Computed values

Ir (No. 225), randomly distributed Pd_Ir substitutional defects, defect-to-lattice-site ratio 12.0:100 by LDA on PBEsol geometries → N(EF) 0.99 states/(eV atom)
fluorinated monoclinic HfO2(-111), with 18.3 F per nm², surface Hf atom (bonded to 4 F and 4 O; 2.3 Å below the adsorbate-free surface's top heavy atom) beside intact adsorbed BF3, coverage 0.76 per nm² by PBEsol ΔSCF on r2SCAN+rVV10 geometries (remark: its lab check passed, but had no case like this; the surface is metastable, as it has a lower form; its calibration, in a metal, may not carry over; a bond of the surface opens; less sure for a transition metal in a compound) → binding energy Eb of the hafnium 4f7/2 level with respect to the vacuum level of the surface without adsorbates (calibrated to one measured line) 24.55 eV
Co(0001) (clean surface), C atom (in C5MoO5; bonded to O and Mo; one of 3 alike) of the adsorbed product of the step Mo(CO)6 → Mo(CO)5* + CO*, areal coverage of 1.19 per square nanometer by r2SCAN ΔSCF on r2SCAN+rVV10 geometries (remark: not checked against measurements; the product may have lower forms) → C 1s core-level shift (work function of the adsorbate-free surface added) with respect to C bound to O and Mo in gaseous molybdenum hexacarbonyl -2.56 eV, initial-state part of the C 1s shift (relative to C bonded to O and Mo in gaseous hexacarbonylmolybdenum, after adding the adsorbate-free surface's work function) -0.05 eV, final-state (screening) part of the C 1s shift (relative to C bonded to O and Mo in gaseous hexacarbonylmolybdenum, after adding the adsorbate-free surface's work function) -2.51 eV
wet-etch reaction in which aqueous F⁻ breaks the Si-Si bond of silicon modeled as a Si(OH)3-SiH2F cluster, extra explicit waters: 3, etchant: 1 M, mechanism: associative by ωB97M-V/C-PCM//B3LYP-D4 (remark: this method missed its lab check) → ΔGRC relative to isolated reactants (T = 25 °C) 4.5 kJ/mol, activation free energy from the separated reactants to the first transition state (Si–F bond formation) at 25 °C 25.0 kJ/mol, relative Gibbs energy of the intermediate adduct (25 °C, separated reactants taken as zero) 8.9 kJ/mol, relative Gibbs free energy of transition state 2 at 25 °C (Si–Si bond cleavage and H transfer, separated reactants taken as zero) 37.5 kJ/mol, G(product complex) − G(separated reactants) at 25 °C -99.9 kJ/mol
extra Ir atom in amorphous SiOₓ with x = 1.75, net charge -1, mean of per-cell minimum-energy sites by r²SCAN (remark: the glass is a bond-switching model) → N↑ − N↓ 0.0 μ_B
Ru (Fm-3m), in tension along [110], other stresses relaxed by r²SCAN (remark: past the first instability in r2SCAN) → transverse strain perpendicular to the loading direction and to [001] at 5% tensile strain 0.0 %, transverse strain perpendicular to the loading direction and to [001] at 7.5% tensile strain -0.1 %, transverse strain perpendicular to the loading direction and to [001] at 10% tensile strain -0.2 %, transverse strain perpendicular to the loading direction and to [001] at 12.5% tensile strain -0.4 %, transverse strain perpendicular to the loading direction and to [001] at 15% tensile strain -0.5 %, transverse strain perpendicular to the loading direction and to [001] at 17.5% tensile strain -0.5 %
adsorbed Sn6 cluster on fully H-capped 4H-SiC(0001) (one Si–H bond per top-layer Si), most stable horizontal arrangement by r2SCAN+rVV10 → min. d(Sn–Sn), intracluster 2.80 Å, distance to the nearest surface H atom 3.15 Å, cluster net charge from Bader analysis 0.09 e, μ_spin(cluster), Hirshfeld 1.8 μ_B, adhesion energy from a single-point free-cluster reference at the supported geometry (positive if bound) 0.75 eV
aqueous oxidation of the Si-Si bond of SiH-Si at a corner of a ten-atom cage cut from silicon and capped with H, as on a (111) face (a cluster model of silicon) by peracetic acid with HF, nonconcerted oxidation, 3 additional explicit H₂O, 1 M preformed etchant complex by ωB97M-V/SMD//B3LYP-D4 (remark: this method missed its lab check; the change with temperature is unreliable) → Gibbs energy of activation at 80 °C taken as the largest increase from the reactants or any preceding minimum 128.7 kJ/mol, log10 of the per-bond transition state theory rate in s⁻¹ at 80 °C with 1 M preformed etchant complex -6.2
Ge(110) covered by 1 ML F (one per top Ge atom), etch step (*Ge)(*GeF)2GeF + MeOH(g) → (*Ge)(*GeF)2Ge(OCH3) + HF(g) (MeOH replacing F), 1.36 nm^2 surface supercell by transition-state theory on ωB97M-V//r2SCAN+rVV10 (remark: r2SCAN+rVV10 missed its lab check on barriers; the products lie above the transition state) → common logarithm of the reaction frequency per free site in s⁻¹ at 25 °C, gas supplied at 1 Torr 2.0, common logarithm of the reaction frequency per free site in s⁻¹ at 250 °C, gas supplied at 1 Torr 1.5, common logarithm of the reaction frequency per free site in s⁻¹ at 600 °C, gas supplied at 1 Torr 1.4, log10 of the surface reaction rate constant in s⁻¹ at 25 °C, from the adsorbed state 2.1, log10 of the surface reaction rate constant in s⁻¹ at 250 °C, from the adsorbed state 6.4, log10 of the surface reaction rate constant in s⁻¹ at 600 °C, from the adsorbed state 8.6
amorphous HfSiO4, reaction Si-O + HCl → Si-Cl + H-O of one molecule with one Si-O bond, at one 1.62 Å bond picked as typical, with the attacked Si bonded to 4 O, and the leaving O to 2 Si at an angle of 138° to the bond by PBE0-D3(BJ) on r2SCAN+rVV10 geometries (remark: a learned potential made the glass) → calculated supercell bandgap at the Γ point prior to insertion of the molecule 6.57 eV, calculated Γ-point electronic gap of the cell in the initial state (molecule in place, not yet reacted) 6.47 eV
shorted capacitor of tetragonal (P4mm) BaTiO3 (001) on SrO-ended SrRuO3(001) and under SrO-ended SrVO3(001), 17 cation planes thick, ending in TiO2, cubic perovskite SrRuO3 and cubic perovskite SrVO3 strained to fit the film, abrupt single-domain model, polarized away from the top interface by r2SCAN+rVV10 (remark: not checked against measurements; a band edge is near the Fermi level in r2SCAN+rVV10, so carriers may spill into the film) → out-of-plane polarisation at the film centre normalised to the bulk value 87 %
organosilicate glass (SiCOH) with CH2 as a quarter of its bridges (modelled as Si32C16O48H32), reaction Si-C + CH3OH → Si-OCH3 + H-C of one molecule with one Si-C bond, at one 1.88 Å bond picked as typical, with the attacked Si bonded to 2 O and 2 C, and the leaving C to 2 H and 2 Si at angles of 107°, 108° and 118° to the bond, in the product by r2SCAN+rVV10 (remark: the glass is a bond-switching model) → distance between the attacked Si and the leaving C 3.46 Å, distance between the attacked Si and the O of the molecule 1.63 Å, r(O_mol···H_transferred) 2.23 Å, d(C_leaving–H_transferred) 1.09 Å
the gas-phase oxidative addition RuH2(PF3)3 + SiH2Cl2 → RuH2(SiH2Cl)Cl(PF3)3 by ωB97X-D3(BJ) (remark: an atom bridges the metal and another atom in the product) → Si···Cl separation in the product after cleavage of this bond 2.68 Å, Mayer bond index for the cleaved Si-Cl bond in the product 0.25, new Ru–Si bond length in the product 2.45 Å, Mayer bond order of the new Ru-Si bond in the product 0.55, new Ru–Cl bond length in the product 2.40 Å, Mayer bond order of the new Ru-Cl bond in the product 0.75
α-cristobalite SiO2(101) with a surface NH2 density of 4.9 nm⁻², etch step (*O)2SiF2 + HF(g) + H2O(g) → (*O)SiF3 + *OH + H2O(g) (HF breaking the Si-O back bond, with H2O as the proton's relay; once the site has reacted with 1 HF), supercell cross-section 1.63 nm² by r2SCAN+rVV10 (remark: not checked against measurements; a better way to the gas may need less; the surface is metastable, as it has a lower form) → desorption energy of the gas-phase product 0.69 eV
α-Al2O3, carbon replacing aluminum complexed with chlorine replacing oxygen, charge +1, spin 1/2, about C1 symmetry, nucleus: Al with 6 O at 1.81 to 2.04 Å, 3.03 Å from the atom with the most spin by r2SCAN on HSE06 geometries (remark: the isotropic part lacks core polarization) → a_iso(²⁷Al) 19.8 MHz, ²⁷Al anisotropic hyperfine constant b (A∥ = a + 2b) 1.77 MHz
Si(100)-(2×1), with one H on each dimer atom, etch step (*Si)2(*SiH)SiH + H2O2(g) → (*Si)(*SiH)SiH(OH) + *Si(OH) (H2O2 breaking the Si-Si back bond; doped with As; As in place of a subsurface Si, two bonds from the site), 1.18 nm² cell by r2SCAN+rVV10 (remark: for very heavy doping, and the dopant's effect is uncertain by about 0.1 eV; its k-points omit Γ, so the gap may be too wide; other bonds change too) → vacuum-referenced energy of the slab's highest occupied state after reaction and desorption of any volatile product -3.27 eV, E_LUMO − E_vac of the slab (after the step, any gaseous product desorbed) -3.16 eV
amorphous In-Ga oxide (In:Ga = 3:1), O atom (bonded to 3 In and 1 Ga; 3.27 Å from the defect) at an O vacancy holding one H (charge +1; as H on metal; the missing O was bonded to 4 In; nearest metals In at 2.0 Å, In at 2.2 Å, In at 2.4 Å, In at 2.6 Å and In at 3.3 Å) by r²SCAN (remark: such values missed their lab check; a learned potential made the glass) → ¹⁷O quadrupole coupling constant (C_Q) 1.31 MHz, η (EFG) 0.22
rhombohedral LaAlO3, hafnium replacing aluminum complexed with strontium replacing lanthanum, ground-state structure at each charge state q by HSE06 (remark: rough, as the host's stress is far from linear; the supercell may bias an open shell's anisotropy; not checked against measurements) → shift of the defect formation energy on -1.5% hydrostatic volume change, q = +2, Fermi level pinned at the valence band maximum 335 meV, shift of the defect formation energy on +1.5% hydrostatic volume change, q = +2, Fermi level pinned at the valence band maximum -326 meV, ΔE_form (+2% biaxial strain, (001) plane, q = +2, EF at VBM) -616 meV, strain-induced shift in formation energy for the lowest-energy defect orientation, uniaxial stress along [100], +1% strain, q = +2, EF = E_VBM -43 meV
amorphous Ga-Zn-O with Ga:Zn = 5:1, O atom (bonded to 2 Ga and 1 Zn; 3.34 Å from the defect) at an O vacancy (charge +2; the missing O was bonded to 3 Ga; nearest metals Ga at 2.2 Å, Ga at 2.5 Å, Ga at 2.6 Å, Ga at 3.1 Å and Zn at 3.1 Å) by r²SCAN (remark: not checked against measurements; a learned potential made the glass; without the cell's charged background, about 0.2 eV higher per unit of positive charge; with the core hole its sign may differ) → initial-state O 1s core-level binding energy shift relative to the O average in the defect-free film 0.36 eV, initial-state O 1s core-level shift (CLS) from the same atom's binding energy in the pristine structure 0.45 eV
interstitial H near the Al2O3–InAs(001) interface (In-terminated InAs), 0.1 Å into the amorphous Al2O3 from interface 2, the lower cation-terminated (001) face of InAs against Al2O3, bonded to 1 O at charge +1, bonded to 1 O at charge -1 by HSE06 (remark: one site in one model; shallow levels aren't counted; includes a wider rearrangement of the stack) → stable charge from the valence band maximum to the conduction band minimum of InAs 1 e
Mo(110) (clean surface), C atom (bonded to O and 3 C; C-O 1.44 Å, C-C 1.53 Å; one of 3 alike) of intact adsorbed Hf(OtBu)4, areal coverage of 0.65 per square nanometer by RPBE ΔSCF on r2SCAN+rVV10 geometries (remark: its lab check passed, but had no case like this) → C 1s core-level binding energy relative to EF (calibrated against one experimental peak) 286.78 eV
non-crystalline MgSiO3, reaction Si-O + H2 → Si-H + H-O of one molecule with one Si-O bond, at one 1.62 Å bond picked for a low product, with the attacked Si bonded to 4 O, and the leaving O to 1 Si and 2 Mg at angles of 91° and 170° to the bond, in the product by r2SCAN+rVV10 (remark: a learned potential made the glass; other bonds change too) → Bader effective charge of the Si being attacked 3.11 e, QTAIM charge of the leaving O atom -1.43 e, net atomic charge of the molecule's attacking H from Bader analysis -0.75 e, net Bader charge on the transferring H 0.61 e
ordered Hf0.5Zr0.5O2 (No. 7), silicon replacing hafnium complexed with a hydrogen interstitial defect, polar orthorhombic phase, Hf and Zr in alternate (001) planes, charge 0, spin 1/2, about C1 symmetry, nucleus: Si with 3 O at 1.64 to 1.66 Å, part of the defect and with the most spin by HSE06 (remark: this charge is never the stable one) → Voronoi spin population of the atom 0.393 electrons, spin-up minus spin-down s occupation in the atom's PAW sphere 0.118 electrons, p-orbital spin population in the atom's PAW sphere 0.159 electrons, Nd↑ − Nd↓ in the atom's PAW sphere 0.019 electrons
reaction SiHCl3* → SiHCl2* + Cl* on Ni-terminated δ-Ni2Si(100) (axes b < a < c) precovered with 5.7 Cl per nm², cell cross-section 1.05 nm^2 by harmonic transition-state theory on RPBE//rev-vdW-DF2 (remark: the barrier may be too high, as the path starts above the reactants' lowest state) → log₁₀ of the reaction probability per gas-surface collision at 300 °C, without blocking by the layer -17.3